Computed values

- ordered Hf₃Te₀.₅S₀.₅ (I222): GGA-PBEsol formation energy per atom -0.57 eV atom⁻¹
- AgCuSb (I4/mmm): MACE-MPA-0 (machine-learned potential) formation energy per atom 0.05 eV atom⁻¹
- YSc4 (I4/mmm): GGA-PBEsol formation energy per atom 0.06 eV atom⁻¹
- Al₂Zn₂Mg₇ (C2/m): r²SCAN-L (remark: doubtful: it includes the strain energy of another functional's geometry) formation energy per atom 0.00 eV atom⁻¹
- Zn₃Zr₂Sc (P4/mmm): SG4 (remark: doubtful: it includes the strain energy of another functional's geometry) formation energy per atom -0.31 eV atom⁻¹
- ZrScSi (P4/nmm): r2SCAN meta-GGA formation energy per atom -0.68 eV atom⁻¹
- Mn₂TaS₆ (C2/m), two-dimensional (2D) nanosheet, layer count 1: rVV10 formation energy per atom -0.77 eV atom⁻¹
- CdSiP₂ (I4̄2d): GGA-PBEsol formation energy per atom -0.21 eV atom⁻¹ [experiment: formation enthalpy -108.8 kJ/mol]
- Al₃Cu₂NiHf₂Sc (Amm2): HSE06 hybrid DFT (remark: doubtful: it includes the strain energy of another functional's geometry) formation energy per atom -0.52 eV atom⁻¹
- Hf8B5C3 (I4/mmm): MACE-MPA-0 (machine-learned potential) formation energy per atom -0.61 eV atom⁻¹
- Sc3HfZr2Ir6 (Cmmm): HSE06 hybrid DFT formation energy per atom -1.10 eV atom⁻¹
- Zn₄Rh₂Y (P4₂/mnm): DFT-LDA (remark: doubtful: it includes the strain energy of another functional's geometry) formation energy per atom -0.43 eV atom⁻¹
- In4AlGaAs2Sb4 (C222): DFT-LDA (remark: doubtful: it includes the strain energy of another functional's geometry) formation energy per atom 0.00 eV atom⁻¹
- FeCo2Ni (R3m): SOGGA (remark: doubtful: it includes the strain energy of another functional's geometry) formation energy per atom 0.03 eV atom⁻¹
- GaAl₃Mg₁₀Ca₂ (C2): r2SCAN meta-GGA (remark: doubtful: it relaxed to a cell whose proportions differ from the given one's by over 8%) formation energy per atom -0.09 eV atom⁻¹
- VInMgCl₆ (P312): mBEEF (remark: doubtful: it includes the strain energy of another functional's geometry) formation energy per atom -1.62 eV atom⁻¹
- Ni₂MgCa₂O₆ (Amm2): BEEF-vdW (remark: doubtful: it includes the strain energy of another functional's geometry) formation energy per atom -1.82 eV atom⁻¹
- Al₂B₃As₃Sb₂ (Imm2): r2SCAN meta-GGA formation energy per atom 0.10 eV atom⁻¹
- HfSc₃LuN₄ (Cm): OFR2 (remark: doubtful: it includes the strain energy of another functional's geometry) formation energy per atom -1.87 eV atom⁻¹
- Sc₄Mg₅ (I4/mmm): TM (remark: doubtful: it includes the strain energy of another functional's geometry) formation energy per atom -0.03 eV atom⁻¹
- Ni₆Ti₂Hf₃Mg (Immm): TM (remark: doubtful: it includes the strain energy of another functional's geometry) formation energy per atom -0.35 eV atom⁻¹
- HfTi3Se8 (P-3m1): PET-OMAD-S (machine-learned potential) (remark: doubtful: it includes the strain energy of another functional's geometry) formation energy per atom -1.17 eV atom⁻¹
- Al₃CrLa₃Ge₂ (P6̄2m): rMS-RPBEl (remark: doubtful: it includes the strain energy of another functional's geometry) formation energy per atom -0.59 eV atom⁻¹
- Ni₆Fe₅Mn (C2/m): r2SCAN meta-GGA formation energy per atom -0.11 eV atom⁻¹
- HfK₂HF₅ (Amm2): rSCAN (remark: doubtful: it includes the strain energy of another functional's geometry) formation energy per atom -3.12 eV atom⁻¹
- NbTiHf₂N₄ (R3m): MACE-MPA-0 (machine-learned potential) formation energy per atom -1.61 eV atom⁻¹
- Mg3LaY2Ir3 (Amm2): r²SCAN+SOC (remark: doubtful: it includes the strain energy of another functional's geometry) formation energy per atom -0.66 eV atom⁻¹
- Sn₂NiIr₇Ge₂ (Cm): SevenNet-l3i5 (machine-learned potential) formation energy per atom -0.08 eV atom⁻¹
- MgHf4In5 (P4/mmm): PET-OMAD-S (machine-learned potential) formation energy per atom -0.19 eV atom⁻¹
- Pt2IBr2Cl3 (Cc): mBEEF (remark: doubtful: it includes the strain energy of another functional's geometry) formation energy per atom -0.44 eV atom⁻¹
- BiLaBa (I4/mmm): GGA-PBEsol formation energy per atom -0.80 eV atom⁻¹
- Mg₂GeSe₄ (Fd3̄m): HSE06 hybrid DFT formation energy per atom -0.84 eV atom⁻¹